According to r2SCAN+rVV10 with HSE06 band edges, the hexagonal BaAgP(0001)/trigonal AgScSe2(0001) heterojunction has a VBO (film relative to the substrate) of 0.97 eV and a CBO (film relative to the substrate) of 0.35 eV. At the r2SCAN+rVV10 with HSE06 band edges level, the cubic CdTe(110)/trigonal Pr2O2Se(01-11) heterojunction (remark: 4f levels left out) shows a VBO (film relative to the substrate) of 0.57 eV and a CBO (film relative to the substrate) of -1.14 eV. According to r2SCAN+rVV10 with HSE06 band edges, the cubic NaCl(100)/tetragonal AlInP2(001) [zincblende (100)] heterojunction has a VBO (film relative to the substrate) of -3.61 eV and a CBO (film relative to the substrate) of 0.89 eV. At the r2SCAN+rVV10 with HSE06 band edges level, the polar orthorhombic ZrO2(110)/cubic Y2O3(110) heterojunction shows a VBO (film relative to the substrate) of 0.37 eV and a CBO (film relative to the substrate) of 0.19 eV.